Calculated properties

With PBEsol, we obtain for AsOsPa2 (space group R-3m) a volume of 23 Å³/atom.

Calculations on Ca3Ge2Pd12Sc (space group P2_1/m) with r²SCAN yield a volume of 18 Å³/atom.

With r²SCAN+rVV10, we obtain for LaPCl (space group C2/m) a volume of 27 Å³/atom.

With r²SCAN, we obtain for ordered GdBr0.5Cl1.5 (space group P3m1) a volume of 28 Å³/atom.

With r²SCAN, we obtain for PaUTiO6 (space group Pc) a volume of 13 Å³/atom.

Calculations on KSc2F7 (space group Cmmm) with r²SCAN yield a volume of 14 Å³/atom.

With r²SCAN, we obtain for BeCu2Se4Si (space group Pmn2_1) a volume of 20 Å³/atom.

Calculations on FeLi4O6Sb (space group C2) with r²SCAN yield a volume of 9 Å³/atom.

Calculations on Th3P4-type As4Np3 (space group I-43d) with PBE yield a volume of 22 Å³/atom.

Calculations on Pb5Mn2O9 (space group Cm) with r²SCAN+U yield a volume of 16 Å³/atom.

With PBEsol, we obtain for C4Li3Nb2Sc3 (space group R-3m) a volume of 15 Å³/atom.

Calculations on NaTlF2 (space group R-3m) with r²SCAN yield a volume of 16 Å³/atom.